Relaxed structures from a DFT study of these cases:
- a regular Si-Si bond with added 2 H near the interface of Si4O5N2 on Si(001)
- a regular Si-Si bond near the interface of Si4O5N2 on Si(001)

They can include metastable forms and reference structures, such as a clean host or a free molecule. Learned potentials proposed many of the starting structures, and made any amorphous part.

A periodic cell (H8N22O54Si154), relaxed in r2SCAN:
238
Lattice="11.5491 0 0 0 11.5491 0 -0.5436 -0.5228 28.8671" pbc="T T T"
O 10.908 7.304 0.168
O 3.307 11.33 0.317
O 0.397 11.355 0.292
Si 10.302 11.425 0.491
Si 2.197 3.559 0.638
Si 9.298 3.853 0.584
O 5.153 6.029 0.589
Si 4.949 11.255 0.625
Si 4.574 7.54 0.651
Si 5.205 3.29 0.826
Si 9.462 7.456 1.006
Si 2.272 7.597 1.007
Si 1.848 11.356 1.112
Si 9.559 1.793 1.81
O 5.551 8.077 1.839
Si 5.469 5.243 2.037
Si 1.786 5.531 2.004
Si 9.547 9.59 1.957
Si 5.487 1.462 2.132
Si 1.835 1.833 2.221
Si 9.365 5.528 2.236
Si 5.53 9.668 2.288
Si 1.817 9.43 2.374
Si 7.582 1.728 3.263
Si 11.353 1.865 3.406
Si 7.38 5.617 3.423
Si 11.401 5.568 3.418
Si 7.612 9.663 3.391
Si 3.639 5.567 3.495
Si 11.336 9.465 3.509
Si 3.693 1.732 3.622
Si 3.684 9.575 3.739
Si 7.491 3.658 4.732
Si 7.492 7.621 4.707
Si 7.578 -0.055 4.821
Si 11.377 3.712 4.849
Si 11.353 7.506 4.805
Si 11.36 11.457 4.782
Si 3.691 3.695 4.904
Si 3.691 7.518 4.868
Si 3.636 -0.09 5.049
Si 9.406 7.54 6.13
Si 5.651 -0.108 6.223
Si 9.474 -0.094 6.193
Si 1.741 3.693 6.23
Si 5.633 3.684 6.206
Si 9.415 3.712 6.153
Si 1.73 7.543 6.183
Si 5.631 7.565 6.181
Si 1.663 -0.101 6.255
Si 5.641 5.634 7.548
Si 9.418 5.637 7.534
Si 1.705 9.484 7.532
Si 5.609 9.491 7.547
Si 9.443 9.485 7.503
Si 1.719 1.797 7.613
Si 5.616 1.788 7.591
Si 9.453 1.812 7.567
Si 1.741 5.637 7.574
Si 3.673 1.775 8.926
Si 7.531 1.791 8.932
Si 3.692 5.645 8.915
Si 7.531 5.631 8.938
Si 11.352 5.643 8.924
Si 3.643 9.509 8.87
Si 7.534 9.491 8.897
Si 11.353 9.497 8.9
Si 11.361 1.799 8.96
Si 3.655 -0.151 10.28
Si -0.177 -0.146 10.305
Si 7.521 -0.14 10.277
Si -0.176 3.716 10.302
Si 3.681 3.699 10.274
Si 7.522 3.701 10.292
Si -0.177 7.599 10.27
Si 3.651 7.608 10.253
Si 7.522 7.577 10.266
Si 5.583 -0.146 11.627
Si 9.434 -0.138 11.647
Si 5.595 3.704 11.649
Si 9.443 3.657 11.638
Si 9.45 7.604 11.612
Si 5.578 7.659 11.601
Si 1.759 -0.151 11.685
Si 1.766 3.685 11.651
Si 1.741 7.589 11.661
Si 9.492 5.633 12.867
Si 5.507 5.716 12.882
Si 5.576 1.75 13.004
Si 1.752 5.621 12.98
Si 9.416 9.508 13.019
Si 9.45 1.749 13.054
Si 1.749 1.777 13.062
Si 1.797 9.491 13.089
Si 5.624 9.541 13.065
Si 7.512 5.795 14.048
Si -0.201 5.486 14.297
Si -0.213 9.507 14.345
Si -0.182 1.694 14.444
Si 7.486 1.733 14.382
Si 3.694 1.812 14.418
Si 3.659 5.733 14.37
Si 3.752 9.554 14.492
Si 7.55 9.646 14.49
Si 7.312 3.878 15.287
Si -0.14 7.48 15.492
Si 7.49 7.58 15.599
Si 3.633 3.791 15.713
Si -0.093 -0.24 15.849
Si 11.249 3.604 15.806
Si 3.663 -0.061 15.855
Si 3.752 7.616 15.862
Si 7.622 -0.014 16.053
Si 9.05 3.86 16.743
Si 9.472 7.069 16.706
Si 5.605 4.445 16.813
Si 1.689 7.282 16.912
H 1.762 1.821 17.029
Si 1.738 3.308 17.02
Si 5.743 6.804 16.951
Si 1.803 10.706 17.034
H 1.748 5.817 17.225
Si 5.557 -0.048 17.285
Si 9.713 -0.052 17.447
N 9.295 5.455 17.419
O 8.299 2.781 17.79
O 5.368 10.085 18.178
N 5.653 1.327 18.431
O 6.035 3.948 18.357
H 10.977 7.827 18.365
O 1.173 7.889 18.374
O 9.522 10.204 18.45
O 10.211 1.112 18.525
O 6.282 6.95 18.509
N 9.954 7.649 18.459
Si 6.892 2.587 18.607
O 1.994 3.718 18.6
Si 9.745 5.94 18.962
Si 1.84 -0.12 19.279
O 11.173 5.421 19.477
O 3.402 8.62 19.541
Si 9.385 8.989 19.489
Si 4.412 9.907 19.504
N 3.562 -0.134 19.593
Si 4.543 1.276 19.795
Si 1.802 8.381 19.788
N 1.056 1.45 19.893
Si 7.13 7.024 19.881
Si 10.882 1.315 20.005
N 7.804 8.63 19.978
O 7.41 2.302 20.106
Si 1.937 2.988 20.055
N 8.517 5.93 20.11
N 1.22 9.98 20.191
N 3.495 2.476 20.598
O 7.566 -0.34 20.768
O 1.387 7.067 20.752
O 10.363 9.051 20.813
O 5.405 9.651 20.765
O 10.595 0.001 20.899
O 10.179 2.506 20.872
Si 0.483 5.661 20.852
H 6.155 6.793 20.944
O 1.336 4.245 21.011
Si 6.998 9.717 21.037
Si 7.065 1.152 21.218
Si -0.098 10.229 21.245
N 5.388 1.106 21.346
Si 9.031 5.631 21.738
N 10.761 5.854 22.038
H 2.94 0.455 22.106
Si 3.901 1.56 22.083
Si 9.279 2.651 22.239
O 8.634 4.135 22.198
O 8.037 1.611 22.428
O 8.095 6.678 22.542
O 7.315 9.242 22.564
O 0.462 10.435 22.754
Si 7.228 7.803 23.31
O 5.639 7.423 23.364
O 10.199 2.433 23.544
O 3.966 2.029 23.645
Si 10.969 6.16 23.728
H 1.231 4.689 23.769
O 10.819 7.746 24.079
Si 0.998 10.925 24.228
H 7.078 4.38 24.336
N 0.867 5.458 24.319
O 3.228 8.1 24.339
O 2.517 -0.06 24.394
O 9.643 5.537 24.448
O 0.08 0.601 24.732
Si 4.707 7.514 24.687
Si 3.592 1.044 24.926
N 7.842 7.752 24.909
Si 10.472 1.697 24.956
N 7.111 4.958 25.163
N 0.88 9.498 25.156
Si 8.388 6.087 25.319
Si 10.909 8.764 25.35
O 4.921 0.271 25.43
O 4.601 6.029 25.371
O 9.792 9.928 25.418
O 9.186 0.934 25.58
Si 2.203 8.515 25.551
N 5.384 8.62 25.818
O 10.927 2.842 25.987
Si 1.356 5.559 25.975
Si 7.065 8.835 26.027
N 7.275 10.556 26.017
O 3.038 1.966 26.133
Si 5.735 5.149 26.164
O 1.811 7.089 26.216
Si 8.9 11.027 26.231
O 2.486 4.483 26.401
Si 5.939 -0.078 26.66
O 10.872 7.93 26.728
O 2.972 9.389 26.659
N 5.106 3.677 26.792
N 8.874 6.158 26.942
Si 3.411 3.297 27.017
N 0.014 5.276 27.021
Si 4.466 9.104 27.175
O 6.497 1.301 27.305
Si -0.399 3.641 27.365
O 6.297 6.041 27.41
Si 10.46 6.524 27.433
O 7.465 8.385 27.542
O 9.233 11.028 27.822
Si 6.091 2.76 27.927
Si 7.629 6.8 27.946
N 5.112 10.539 27.886
O 0.741 2.833 28.167
O 4.386 7.887 28.217
O 9.925 3.638 28.385
O 7.456 3.45 28.454
H 1.208 7.328 28.521
N 3.2 2.992 28.729

A periodic cell (H8N22O54Si154, charge +1, net moment 1 μB), relaxed in HSE06:
238
Lattice="11.5491 0 0 0 11.5491 0 -0.5436 -0.5228 28.8671" pbc="T T T"
O 10.914 7.29 0.166
O 3.304 11.322 0.337
O 0.394 11.354 0.32
Si 10.303 11.422 0.514
Si 9.301 3.839 0.587
O 5.16 6.033 0.611
Si 4.943 11.249 0.634
Si 2.201 3.564 0.654
Si 4.577 7.539 0.676
Si 5.194 3.295 0.833
Si 9.472 7.448 1.002
Si 2.276 7.588 1.034
Si 1.847 11.353 1.129
Si 9.565 1.789 1.828
O 5.55 8.076 1.865
Si 1.795 5.524 2.03
Si 9.553 9.581 1.967
Si 5.483 1.462 2.136
Si 5.47 5.242 2.051
Si 1.842 1.832 2.234
Si 9.373 5.52 2.236
Si 5.53 9.667 2.302
Si 1.817 9.426 2.389
Si 7.582 1.722 3.266
Si 11.359 1.863 3.417
Si 7.388 5.609 3.428
Si 11.403 5.561 3.428
Si 7.617 9.657 3.395
Si 3.644 5.564 3.512
Si 11.336 9.458 3.521
Si 3.698 1.728 3.633
Si 3.685 9.572 3.75
Si 7.495 3.651 4.736
Si 7.496 7.615 4.707
Si 7.581 -0.061 4.822
Si 11.354 7.498 4.812
Si 11.362 11.453 4.787
Si 3.697 3.69 4.915
Si 11.378 3.708 4.86
Si 3.694 7.516 4.876
Si 3.639 11.456 5.058
Si 9.406 7.533 6.132
Si 9.475 -0.099 6.195
Si 1.745 3.688 6.235
Si 5.64 3.678 6.212
Si 9.414 3.705 6.158
Si 1.732 7.537 6.186
Si 5.636 7.558 6.182
Si 5.657 11.433 6.224
Si 1.664 -0.107 6.257
Si 5.644 5.63 7.548
Si 9.417 5.632 7.535
Si 1.706 9.478 7.531
Si 5.612 9.483 7.545
Si 9.443 9.478 7.501
Si 1.72 1.79 7.613
Si 5.621 1.778 7.59
Si 9.452 1.805 7.568
Si 1.743 5.632 7.575
Si 3.677 1.766 8.919
Si 7.532 1.78 8.935
Si 3.695 5.64 8.912
Si 7.531 5.63 8.939
Si 11.351 5.639 8.919
Si 3.646 9.501 8.864
Si 7.536 9.482 8.895
Si 11.354 9.49 8.895
Si 11.36 1.792 8.956
Si 3.655 7.603 10.248
Si -0.178 -0.154 10.297
Si 3.658 -0.16 10.271
Si 7.523 -0.154 10.276
Si -0.178 3.709 10.291
Si 3.684 3.69 10.262
Si 7.517 3.697 10.283
Si -0.177 7.593 10.264
Si 7.524 7.575 10.271
Si 5.582 -0.156 11.621
Si 9.438 -0.151 11.643
Si 1.767 3.675 11.632
Si 5.592 3.702 11.64
Si 9.439 3.654 11.62
Si 1.741 7.575 11.648
Si 9.456 7.602 11.613
Si 5.576 7.655 11.602
Si 1.759 -0.16 11.669
Si 9.486 5.624 12.853
Si 5.503 5.71 12.877
Si 5.583 1.745 12.985
Si 9.433 1.747 13.028
Si 1.747 1.766 13.04
Si 1.75 5.606 12.96
Si 9.422 9.503 13.029
Si 1.8 9.48 13.068
Si 5.63 9.538 13.068
Si 7.509 5.792 14.034
Si -0.202 5.454 14.269
Si -0.191 9.468 14.343
Si -0.197 1.696 14.402
Si 7.485 1.734 14.371
Si 3.696 1.811 14.385
Si 3.647 5.712 14.358
Si 3.742 9.519 14.479
Si 7.553 9.647 14.495
Si 7.312 3.877 15.273
Si -0.145 7.429 15.482
Si 7.486 7.571 15.582
Si 3.642 3.773 15.707
Si -0.169 -0.234 15.805
Si 3.729 -0.07 15.808
Si 11.233 3.586 15.791
Si 3.755 7.583 15.859
Si 7.62 -0.002 16.047
Si 9.04 3.859 16.737
Si 9.458 7.053 16.696
Si 5.614 4.441 16.803
Si 1.685 7.217 16.904
H 1.747 1.774 16.978
Si 1.728 3.295 16.989
Si 5.756 6.797 16.954
Si 1.776 11.175 17.035
Si 5.573 -0.027 17.297
H 1.757 5.793 17.337
N 9.288 5.448 17.418
Si 9.688 -0.038 17.46
O 8.296 2.769 17.772
O 5.365 10.114 18.18
O 6.041 3.951 18.343
H 10.952 7.852 18.322
O 1.207 8.063 18.255
N 5.645 1.347 18.426
N 9.941 7.657 18.433
O 9.502 10.208 18.437
O 10.232 1.104 18.535
O 6.301 6.959 18.501
Si 6.894 2.593 18.602
O 1.981 3.663 18.57
Si 9.733 5.949 18.956
Si 1.852 -0.065 19.366
O 11.163 5.436 19.459
O 3.401 8.666 19.509
Si 9.376 8.994 19.48
Si 4.423 9.938 19.511
N 3.569 -0.105 19.594
Si 1.801 8.428 19.727
Si 4.55 1.31 19.801
N 1.051 1.463 19.933
Si 7.131 7.038 19.888
Si 10.872 1.315 20.029
N 7.801 8.646 19.985
O 7.416 2.299 20.092
Si 1.938 3.007 20.059
N 8.52 5.953 20.111
N 1.217 10.019 20.16
N 3.492 2.494 20.599
O 1.374 7.098 20.641
O 7.559 -0.326 20.79
Si 0.476 5.693 20.825
O 10.385 9.052 20.776
O 5.406 9.67 20.766
O 10.592 -0.002 20.911
O 10.176 2.5 20.891
H 6.141 6.808 20.937
O 1.344 4.285 20.973
Si 6.998 9.729 21.053
Si 7.065 1.17 21.222
Si -0.096 10.23 21.242
N 5.388 1.139 21.337
Si 9.04 5.658 21.743
N 10.774 5.893 22.025
H 2.949 0.466 22.098
Si 3.905 1.576 22.091
O 8.656 4.156 22.185
Si 9.275 2.667 22.258
O 8.021 1.644 22.43
O 8.085 6.701 22.524
O 7.306 9.248 22.571
O 0.494 10.413 22.734
Si 7.218 7.808 23.318
O 5.633 7.431 23.367
O 3.975 2.029 23.649
O 10.178 2.438 23.565
Si 10.972 6.177 23.729
H 1.2 4.673 23.777
O 10.824 7.756 24.09
Si 1.005 10.917 24.22
H 7.084 4.369 24.348
N 0.859 5.458 24.316
O 3.233 8.093 24.347
O 2.513 -0.045 24.382
O 9.63 5.556 24.415
O 0.064 0.584 24.688
Si 4.71 7.511 24.7
Si 3.596 1.044 24.932
N 7.833 7.753 24.91
Si 10.473 1.682 24.966
N 7.116 4.959 25.166
N 0.889 9.496 25.153
Si 8.387 6.093 25.314
O 4.915 0.259 25.434
O 4.615 6.027 25.375
Si 10.918 8.764 25.368
O 9.794 9.916 25.453
O 9.197 0.919 25.6
Si 2.206 8.504 25.557
N 5.383 8.615 25.833
O 10.956 2.812 25.996
Si 1.352 5.549 25.974
Si 7.062 8.833 26.038
N 7.274 10.553 26.035
O 3.051 1.969 26.134
Si 5.745 5.147 26.172
O 1.807 7.077 26.21
Si 8.9 11.018 26.26
O 2.484 4.475 26.392
Si 5.93 -0.086 26.67
O 10.895 7.919 26.735
O 2.971 9.368 26.67
N 5.109 3.68 26.803
N 8.886 6.164 26.93
Si 3.414 3.301 27.021
N 0.01 5.26 27.016
Si 4.463 9.095 27.191
O 6.473 1.297 27.311
Si -0.4 3.627 27.37
O 6.312 6.034 27.417
Si 10.469 6.516 27.433
O 7.47 8.378 27.545
O 9.228 11.025 27.849
Si 6.081 2.754 27.939
Si 7.643 6.796 27.941
N 5.103 10.533 27.896
O 0.728 2.839 28.2
O 4.385 7.891 28.245
O 9.904 3.618 28.363
O 7.444 3.424 28.486
H 1.218 7.301 28.543
N 3.195 3.001 28.732
